Calculated properties

According to DFT-PBEsol, hexagonal Sn3Ge3P5N3 (P-6) has a lattice constant a of 9.671 Å, a lattice constant c of 3.382 Å, a density of 4.673 g/cm³ and a mean distance to the nearest neighbour of 2.148 Å.
At the DFT-PBE level, PbTi2SnS6 (P4/mmm) shows a lattice constant a of 4.759 Å, a lattice constant c of 9.514 Å, a density of 4.731 g/cm³ and a mean distance to the nearest neighbour of 2.572 Å.
At the DFT-PBEsol level, rhombohedral GaSbP6 (R3m) (biaxially strained by +1% in the (0001) plane) shows a lattice constant a of 7.340 Å, a lattice constant c of 9.705 Å, a density of 4.151 g/cm³, a mean distance to the nearest neighbour of 2.327 Å, a shortest distance from Sb to its first shell of neighbours of 2.612 Å and a longest distance from Sb to its first shell of neighbours of 2.794 Å.
At the DFT-PBEsol level, Mo5B6 (Cmmm) (+3% biaxial strain in the (001) plane) shows a lattice constant a of 3.159 Å, a lattice constant b of 22.95 Å, a lattice constant c of 3.067 Å, a density of 8.134 g/cm³, a mean distance to the nearest neighbour of 2.072 Å and a shortest distance from Mo to its first shell of neighbours of 2.289 Å.
According to DFT-PBEsol, monoclinic InNbO2Te2 (P21) (uniaxial strain ∥ [001]: -1%) has a lattice constant a of 6.421 Å, a lattice constant b of 6.099 Å, a lattice constant c of 6.357 Å, a density of 6.706 g/cm³, a mean distance to the nearest neighbour of 2.269 Å and a shortest distance from O to its first shell of neighbours of 1.826 Å.
According to DFT-PBEsol, CdZnS2 (P3m1) (+4.5% biaxial strain in the (11-20) plane) has a lattice constant a of 4.035 Å, a lattice constant c of 27.31 Å, a density of 4.361 g/cm³, a mean distance to the nearest neighbour of 2.425 Å, a shortest distance from Zn to its first shell of neighbours of 2.372 Å and a longest distance from Zn to its first shell of neighbours of 2.466 Å.
At the DFT-PBEsol level, CsW3O9 (P6/mmm) (-1% uniaxial strain along [0001]) shows a lattice constant a of 7.429 Å, a lattice constant c of 3.788 Å, a density of 7.597 g/cm³, a mean distance to the nearest neighbour of 2.016 Å, a shortest distance from Cs to its first shell of neighbours of 3.320 Å and a longest distance from Cs to its first shell of neighbours of 4.170 Å.
According to DFT-PBE, Zr2HfO6 (P-3m1) (at 10 GPa) has a lattice constant a of 3.567 Å, a lattice constant c of 8.738 Å, a density of 7.881 g/cm³, a mean distance to the nearest neighbour of 2.181 Å, a shortest distance from O to its first shell of neighbours of 2.175 Å and a longest distance from O to its first shell of neighbours of 2.191 Å.
At the DFT-PBEsol level, trigonal WMoC (P3m1) (uniaxial strain ∥ [1-100]: -3%) shows a lattice constant a of 2.966 Å, a lattice constant c of 4.688 Å, a density of 13.34 g/cm³, a mean distance to the nearest neighbour of 2.085 Å, a shortest distance from Mo to its first shell of neighbours of 2.082 Å and a longest distance from Mo to its first shell of neighbours of 2.102 Å.
According to DFT-PBEsol, rhombohedral VBGe2 (R3m) has a lattice constant a of 3.081 Å, a lattice constant c of 19.91 Å, a density of 6.298 g/cm³ and a mean distance to the nearest neighbour of 2.270 Å.
At the rev-vdW-DF2 level, AlB5N6 (Amm2) (at 2 GPa) shows a lattice constant a of 6.327 Å, a lattice constant b of 2.588 Å, a lattice constant c of 13.75 Å, a density of 2.434 g/cm³, a mean distance to the nearest neighbour of 1.475 Å and a shortest distance from Al to its first shell of neighbours of 1.670 Å.
At the DFT-PBEsol level, cubic titanium carbide (at 2.5 GPa) shows a lattice constant a of 4.280 Å, a density of 5.074 g/cm³, a mean distance to the nearest neighbour of 2.140 Å, a shortest distance from C to its first shell of neighbours of 2.140 Å, a longest distance from C to its first shell of neighbours of 2.140 Å and a change in volume of -0.910 %. Experiment gives TiC (B1 (NaCl), Fm-3m) at ambient pressure a = 4.328 Å (MC_x). Experiment gives TiC (Fm-3m) at ambient pressure a density of 4.91 g/cm³ (293 K).